| Compound | Symmetry | Theory | Total magnetic moment per atom [μ_B/atom] |
|---|---|---|---|
| SrCu₂As₂ (strontium copper arsenide) | I4/mmm, #139 | r2SCAN meta-GGA | 0.00 |
| Cs₂Ti₅O₁₁ (cesium titanium oxide) | C2/m, #12 | r2SCAN meta-GGA | 0.00 |
| Th₃TlC (thorium thallium carbide) | Pm3̄m, #221 | r2SCAN+rVV10 | 0.00 |
| C₄H₄N₂S₂ | P2₁/c, #14 | r2SCAN+rVV10 | 0.00 |